Computed values

[DD-RSH-CAM] wurtzite zinc(II) oxide, bromine-for-oxygen substitution (BrO) (remark: a further charge may be stable; this method missed its lab check): highest stable charge = 1 e, lowest stable charge = 0.00 e
[r2SCAN with HSE06 band edges] α-gallium(III) nitride, titanium-for-gallium substitution (TiGa) (remark: a further charge may be stable; this method missed its lab check): highest stable charge = 1 e, lowest stable charge = 0.00 e
[r2SCAN with HSE06 band edges] cubic SrTiO3 in Pm-3m, Ge on Sr's site (remark: a further charge may be stable): highest stable charge = 2 e, lowest stable charge = 0.00 e
[HSE06] zinc-blende InAs in F-43m, Ta on In's site (remark: a further charge may be stable; this method missed its lab check): highest stable charge = 2 e, lowest stable charge = 0.00 e
[r2SCAN+rVV10 with HSE06 band edges] AlSb in F-43m, interstitial O (remark: a further charge may be stable; a lower state may be missing): highest stable charge = 0.00 e, lowest stable charge = -2 e
[DD-RSH-CAM] germanium-I, substitutional silver (AgGe) (remark: a charge may not be stable; a further charge may be stable; this method missed its lab check): highest stable charge = 1 e, lowest stable charge = -2 e
[DD-RSH-CAM] β-silicon carbide, beryllium-for-carbon substitution (BeC) (remark: a further charge may be stable): highest stable charge = 4 e, lowest stable charge = -1 e
[dielectric-dependent range-separated hybrid r2SCAN] substitutional N on the S site in freestanding 2H-MoS2 monolayer: highest stable charge = 1 e, lowest stable charge = -1 e
[r2SCAN with HSE06 band edges] tetragonal zirconium dioxide in P4_2/nmc, carbon-for-zirconium substitution (CZr): highest stable charge = 4 e, lowest stable charge = -4 e
[r2SCAN+rVV10 with HSE06 band edges] gallium antimonide-I, arsenic-for-gallium substitution (AsGa) (remark: a further charge may be stable; a charge may not be stable): highest stable charge = 2 e
[r2SCAN+rVV10 with HSE06 band edges] alpha-GeTe in R3m, Bi on Ge's site (remark: a further charge may be stable; this method missed its lab check): highest stable charge = 1 e, lowest stable charge = 0.00 e
[DD-RSH-CAM] tetragonal GeSi3 in P-4m2, hydrogen interstitial defect (H_i), atomically ordered alloy (remark: a lower state may be missing; this method missed its lab check): highest stable charge = 1 e, lowest stable charge = -1 e
[DD-RSH-CAM] tetragonal magnesium fluoride, phosphorus interstitial defect (P_i) (remark: a lower state may be missing; a further charge may be stable; this method missed its lab check): highest stable charge = 5 e, lowest stable charge = -3 e
[DD-RSH-CAM] triclinic HZO in P-1, antimony-for-zirconium substitution (SbZr), atomically ordered alloy (remark: this method missed its lab check): highest stable charge = 1 e, lowest stable charge = -1 e
[DD-RSH-CAM] orthorhombic silicon carbodiimide nitride in Aea2, boron-for-carbon substitution (BC) (remark: a lower state may be missing; a further charge may be stable; this method missed its lab check): highest stable charge = 1 e, lowest stable charge = -1 e
[HSE06] zinc-blende ZnSe in F-43m, chlorine interstitial defect (Cl_i) (remark: a lower state may be missing; this method missed its lab check): highest stable charge = 1 e, lowest stable charge = -1 e
[HSE06] wurtzite aluminum nitride, tin-for-aluminum substitution (SnAl) (remark: this method missed its lab check): highest stable charge = 1 e, lowest stable charge = -1 e
[r2SCAN with HSE06 band edges] zinc-blende GeSi, manganese-for-silicon substitution (MnSi) (remark: a further charge may be stable; this method missed its lab check): highest stable charge = 0.00 e
[HSE06] tetragonal stannous oxide, gallium-for-tin substitution (GaSn) (remark: this method missed its lab check): highest stable charge = 0.00 e, lowest stable charge = -1 e
[HSE06] monoclinic tungsten(VI) oxide in P2_1/c, zinc interstitial defect (Zn_i) (remark: a lower state may be missing; a further charge may be stable; this method missed its lab check): highest stable charge = 2 e, lowest stable charge = 0.00 e
[DD-RSH-CAM] β-silicon nitride in P6_3/m, indium-for-silicon substitution (InSi) (remark: a lower state may be missing; a further charge may be stable; this method missed its lab check): highest stable charge = 0.00 e
[r2SCAN with HSE06 band edges] tetragonal hafnia in P4_2/nmc, sodium-for-hafnium substitution (NaHf) (remark: a further charge may be stable): highest stable charge = -1 e, lowest stable charge = -3 e
[HSE06] rhombohedral aluminium fluoride, tungsten-for-aluminum substitution (WAl) (remark: the carriers may be the host's own; a charge may not be stable; a further charge may be stable): highest stable charge = 3 e
[HSE06] zinc-blende aluminium phosphide in F-43m, ruthenium-for-aluminum substitution (RuAl): highest stable charge = 1 e, lowest stable charge = -1 e
[HSE06] 2H-tungsten disulphide, antimony-for-tungsten substitution (SbW) (remark: this method missed its lab check): highest stable charge = 0.00 e
[DD-RSH-CAM] triclinic Ge4Se3S in P-1, hafnium-for-germanium substitution (HfGe), at the 2i position of the ordered alloy, a site surrounded by 1 S and 2 Se atoms at 2.53 Å on average (remark: a lower state may be missing; a further charge may be stable): highest stable charge = 2 e, lowest stable charge = 0.00 e
[DD-RSH-CAM] β-Ga2O3 in C2/m, Zr on Ga's site, on the 4i site with 6 O neighbours at a mean 2.00 Å (remark: this method missed its lab check): highest stable charge = 1 e, lowest stable charge = 0.00 e
[HSE06] zinc-blende gallium(III) phosphide, oxygen-for-phosphorus substitution (OP) (remark: this method missed its lab check): highest stable charge = 1 e, lowest stable charge = -1 e
[DD-RSH-CAM] rutile titania in P4_2/mnm, palladium-for-titanium substitution (PdTi) (remark: a further charge may be stable): highest stable charge = 0.00 e
[r2SCAN with HSE06 band edges] YAG (yttrium aluminum garnet) in Ia-3d, magnesium-for-yttrium substitution (MgY) (remark: a further charge may be stable; this method missed its lab check): highest stable charge = 1 e, lowest stable charge = -1 e
[HSE06] cadmoselite (cadmium selenide), bromine-for-selenium substitution (BrSe) (remark: this method missed its lab check): highest stable charge = 1 e, lowest stable charge = 0.00 e
[DD-RSH-CAM] GaAl7N8 in Cm, interstitial Ni, an ordered alloy (remark: a lower state may be missing; this method missed its lab check): highest stable charge = 2 e